Relaxed structures from a DFT study of Ru at the coincidence interface of Rh(111) with TiN(001)

They can include metastable forms and reference structures, such as a clean host or a free molecule. Learned potentials proposed many of the starting structures, and made any amorphous part.

A slab (N44Rh96RuTi44), relaxed in r2SCAN with the first 38 atoms held:
185
Lattice="-2.6874 9.3093 0 -10.7495 0 0 0 0 32.61" pbc="T T F"
N -4.193 0.887 12.735
N -5.904 3.469 12.844
N -7.606 6.022 12.847
N -11.761 6.814 12.827
N -0.064 0.025 12.911
Ti -2.164 0.435 12.9
Ti -6.222 1.343 12.895
N -8.317 1.757 12.895
N -1.761 2.547 12.899
Ti -3.831 2.932 12.887
Ti -7.936 3.831 12.899
N -10.029 4.297 12.882
N -3.457 5.067 12.876
Ti -5.543 5.539 12.877
Ti -9.648 6.369 12.945
Ti -3.11 7.27 12.93
N -5.158 7.612 12.86
Ti -7.256 8.15 12.896
N -9.307 8.539 12.862
Ti -10.439 2.173 12.973
Ti -1.404 4.754 12.988
Ti -11.348 8.917 12.976
Rh -7.676 2.021 15.012
Rh -2.211 2.111 14.989
Rh -6.253 4.283 15.011
Rh -3.568 4.478 14.965
Rh -7.611 6.613 14.961
Rh -4.902 6.829 14.988
Rh -8.946 8.991 14.985
Rh -3.489 9.085 15.049
Rh -9.053 4.38 15.123
Rh -4.891 2.052 15.178
Rh -2.175 6.724 15.238
Rh -6.227 9.084 15.172
Rh -10.323 6.718 15.317
Rh -10.283 2.064 15.375
Rh -11.627 4.394 15.357
Rh -11.631 9.037 15.354
Ru -7.299 8.689 4.842
N -2.074 0.492 6.548
Ti -4.183 0.922 6.457
N -10.422 2.16 6.529
N -3.817 3.015 6.508
N -7.983 3.841 6.515
N -1.376 4.702 6.52
N -5.522 5.535 6.513
N -9.689 6.381 6.525
N -3.085 7.242 6.51
N -11.383 8.926 6.515
N -6.307 1.385 6.555
Ti -5.134 7.628 6.614
N -7.233 7.983 6.633
Ti -9.35 8.494 6.57
Ti -0.02 0.056 6.692
Ti -8.346 1.764 6.694
Ti -1.722 2.595 6.687
Ti -5.9 3.433 6.68
Ti -10.064 4.273 6.693
Ti -3.446 5.124 6.678
Ti -7.615 5.902 6.674
Ti -11.772 6.798 6.678
N -4.187 0.894 8.611
N -5.896 3.428 8.647
N -5.158 7.661 8.631
Ti -7.245 8.1 8.629
N -9.322 8.505 8.627
N -0.036 0.045 8.668
Ti -2.139 0.455 8.656
Ti -6.237 1.277 8.655
N -8.34 1.737 8.668
Ti -10.423 2.153 8.703
N -1.741 2.581 8.665
Ti -3.817 2.998 8.668
Ti -7.979 3.854 8.686
N -10.055 4.277 8.668
Ti -1.376 4.699 8.688
N -3.45 5.124 8.658
Ti -5.526 5.566 8.672
N -7.61 5.959 8.653
Ti -9.682 6.417 8.676
N -11.757 6.815 8.654
Ti -3.079 7.24 8.682
Ti -11.393 8.934 8.686
Ti -4.185 0.888 10.726
Ti -5.898 3.446 10.717
Ti -3.442 5.1 10.748
Ti -7.617 5.992 10.733
Ti -5.15 7.639 10.741
Ti -0.025 0.046 10.757
N -2.108 0.458 10.797
N -6.268 1.323 10.788
Ti -8.344 1.74 10.751
N -10.417 2.158 10.839
Ti -1.74 2.577 10.752
N -3.818 2.995 10.79
N -7.975 3.858 10.812
Ti -10.055 4.276 10.768
N -1.374 4.693 10.831
N -5.528 5.544 10.796
N -9.684 6.398 10.814
Ti -11.762 6.812 10.766
N -3.089 7.237 10.815
N -7.244 8.092 10.77
Ti -9.334 8.526 10.751
N -11.392 8.935 10.824
Rh -6.306 1.256 17.31
Rh -3.593 1.292 17.346
Rh -7.641 3.594 17.308
Rh -4.935 3.611 17.323
Rh -6.278 5.913 17.262
Rh -3.608 5.965 17.317
Rh -7.636 8.237 17.3
Rh -4.932 8.283 17.337
Rh -0.928 1.277 17.406
Rh -2.279 3.617 17.377
Rh -8.958 5.93 17.388
Rh -8.948 1.287 17.49
Rh -10.297 3.606 17.502
Rh -11.651 5.929 17.503
Rh -13.006 8.256 17.453
Rh -10.294 8.272 17.464
Rh -4.936 0.497 19.528
Rh -6.278 2.831 19.523
Rh -3.607 2.831 19.539
Rh -7.608 5.154 19.529
Rh -4.941 5.158 19.503
Rh -6.28 7.475 19.508
Rh -10.323 0.502 19.602
Rh -7.605 0.503 19.603
Rh -2.267 0.505 19.553
Rh -8.948 2.832 19.614
Rh -0.926 2.83 19.593
Rh -10.297 5.157 19.619
Rh -2.277 5.159 19.584
Rh -11.654 7.485 19.618
Rh -8.945 7.479 19.571
Rh -3.618 7.487 19.563
Rh -4.94 2.048 21.759
Rh -2.261 2.05 21.764
Rh -10.312 2.058 21.788
Rh -7.614 2.055 21.783
Rh -11.658 4.383 21.784
Rh -8.955 4.383 21.784
Rh -6.276 4.374 21.761
Rh -3.606 4.379 21.759
Rh -10.305 6.711 21.792
Rh -7.615 6.701 21.764
Rh -4.944 6.704 21.752
Rh -2.254 6.707 21.78
Rh -11.654 9.041 21.793
Rh -8.96 9.031 21.777
Rh -6.286 9.029 21.756
Rh -3.6 9.031 21.774
Rh -3.597 1.271 23.944
Rh -0.912 1.276 23.946
Rh -4.938 3.599 23.949
Rh -2.256 3.602 23.944
Rh -6.278 5.927 23.948
Rh -3.601 5.928 23.944
Rh -4.943 8.253 23.945
Rh -8.966 1.281 23.963
Rh -6.276 1.274 23.959
Rh -10.311 3.608 23.958
Rh -7.617 3.604 23.962
Rh -11.657 5.933 23.959
Rh -8.96 5.933 23.962
Rh -13.003 8.259 23.954
Rh -10.307 8.262 23.964
Rh -7.621 8.253 23.953
Rh -10.315 0.502 26.105
Rh -7.623 0.502 26.114
Rh -4.934 0.493 26.11
Rh -2.252 0.496 26.098
Rh -8.967 2.832 26.112
Rh -6.279 2.822 26.113
Rh -3.595 2.821 26.1
Rh -0.909 2.828 26.101
Rh -4.937 5.148 26.104
Rh -10.313 5.158 26.109
Rh -7.622 5.152 26.114
Rh -2.253 5.155 26.101
Rh -11.658 7.484 26.108
Rh -8.966 7.482 26.114
Rh -6.278 7.474 26.107
Rh -3.597 7.48 26.101
